{"formula": "CaNi2PtAl2", "sg": "Cmmm, orthorhombic", "xc": "r²SCAN", "DOS near EF (about ±0.4 eV) [states/eV per atom]": 0.381, "largest normal-mode wavenumber at the simulation cell's Brillouin-zone center [cm⁻¹]": 385.8, "energy relative to the composition-weighted average of CaNi3Al2 and CaPt3Al2 in their P6/mmm forms [meV/atom]": -44.36}
{"formula": "CdPSe3", "sg": "R-3, rhombohedral", "xc": "r2SCAN+D3(BJ)", "remark": "without LO-TO splitting", "highest phonon wavenumber at q = 0 (without LO–TO splitting) [cm⁻¹]": 463}